DFT results

[r2SCAN-L] cubic ruthenia (Pa-3, No. 205), substitutional rhodium impurity at the ruthenium site, 1 in 8: density of states within about 0.4 eV of the Fermi level = 0.501 states/eV per atom